First-principles data

| Compound | Space group | System | Theory | Remark | ¹H isotropic hyperfine coupling constant [MHz] | T(¹H) (A∥ = A_iso + 2T) [MHz] | Voronoi spin population of the atom [electrons] |
|---|---|---|---|---|---|---|---|
| α-quartz GeO2 | P3121 | vacancy of Ge next to interstitial H, charge 0, spin 1/2, about C1 symmetry, nucleus: H with 1 O at 0.97 Å, part of the defect, 2.2 Å from the atom with the most spin | HSE | - | 0.34 | 6.03 | -0.001 |
| zircon (ZrSiO₄) | - | H–F complex (Hᵢ–F(O)), charge -1, spin 1/2, about C1 symmetry, nucleus: H with 1 Si at 1.46 Å, part of the defect, 2.7 Å from the atom with the most spin | PBEsol on HSE06 geometries | - | -5.61 | 4.41 | 0.041 |
| wurtzite AlN | P63mc | Li on Al's site next to interstitial H, charge +1, spin 1, about Cs symmetry, nucleus: H with 1 N at 1.02 Å and 1 Li at 1.91 Å, part of the defect, 2.75 Å from the atom with the most spin | DD-PBE0 on HSE06 geometries | the ground state is unsure | 1.40 | 1.63 | 0.009 |
| tetragonal SrTiO3 | I4/mcm | Mg on Ti's site next to interstitial H, charge 0, spin 1/2, about C1 symmetry, nucleus: H with 1 O at 0.97 Å, 1 Mg at 2.00 Å and 2 Sr at 2.43 to 2.44 Å, part of the defect, 2.69 Å from the atom with the most spin | HSE | this charge is never the stable one; some of the distortion may be the host's own | 0.18 | 2.86 | -0.001 |